Simulation summary

Ti2Ag2P2S11 (space group Pnma) | r2SCAN+rVV10 | geometric thickness of one layer (without vdW radii) 11.29 Å | stacking period per layer in the parent crystal 12.04 Å | d_min (interlayer, atom to atom) 3.32 Å
Ga6NiCe (102) (space group P4/mmm), Ga-terminated, with 2 Ga beneath | r²SCAN | WF 4.36 eV
In2Pt8As (001) (space group P4/mmm), terminated by half a plane of As, with 2 Pt beneath | r²SCAN | surface energy 1.20 J/m^2
thulium oxyiodide (space group P4/nmm), Tm-site Zr | HSE06 (remark: 4f levels left out) | ε(0/1+) − Ev 3.00 eV | Ec − ε(0/1+) 1.28 eV
Cd2Na3AsO6 (space group C2/m), vacancy on the Cd sublattice | r2SCAN with HSE06 band edges | zero-phonon line for electron capture in charge state -1 1.20 eV | lattice relaxation energy for electron capture by the -1 charge state 0.99 eV | ⟨ħω⟩ (e⁻ capture, initial q = -1) 56 meV | lower bound on the Huang–Rhys factor S for electron capture in charge state -1 17.6 | classical barrier for nonradiative electron capture in the -1 charge state 0.01 eV
V2O3(SeO4)2 (space group C2/c), interstitial Li, in equilibrium with the phases into which the crystal would decompose | r2SCAN with HSE06 band edges | energy of formation for net charge +1 with the electron chemical potential at the VBM -1.83 eV | energy of formation for net charge 0 with the electron chemical potential at the VBM 1.08 eV
TaCoSr2O6 (space group Fm-3m), Sr-site Li, at the chemical potential limit most favorable to the defect | r2SCAN with HSE06 band edges (remark: further charges may be stable) | defect formation energy with EF halfway between the VBM and CBM 1.80 eV
ScCuSrSe3 (space group P21/m), Se-site N, 2e site at (0.55, 0.25, 0.84), most favorable growth conditions for the defect | r2SCAN with HSE06 band edges (remark: further charges may be stable) | defect formation energy with EF halfway between the VBM and CBM 2.06 eV
Mo0.923Si0.077S2 (space group R3m), chemically disordered alloy | r2SCAN+rVV10 | cell volume per atom 18.2 Å^3/atom
Sn3Ba4O10 (100) (space group Cmce), terminated by half a plane of O, with 2 O and Ba4Sn3O4 beneath | r²SCAN | surface energy 0.88 J/m^2
BiSiSe3 (space group R-3), Se-site As | r2SCAN+rVV10 with HSE06 band edges | ε(1−/0) − Ev 0.02 eV | Ec − ε(1−/0) 1.28 eV
tetragonal erbium pyrogermanate, O-site N, Wyckoff site 8b, x = 0.06, y = 0.66, z = 0.18 | HSE06 (remark: 4f levels left out) | ε(2+/3+) − Ev 0.75 eV | Ec − ε(2+/3+) 5.02 eV | ε(1−/0) − Ev 2.49 eV | Ec − ε(1−/0) 3.28 eV